Simulation summary

ordered In₀.₇₅Ga₀.₂₅Se (#6), nanosheet, number of layers: 2 by optB88-vdW (remark: doubtful) → E_vac − E_CBM 5.01 eV
ordered BiSbSe₀.₅S₀.₅Te₂, nanosheet by DFT (PBE) (remark: doubtful) → E_vac − E_CBM 4.95 eV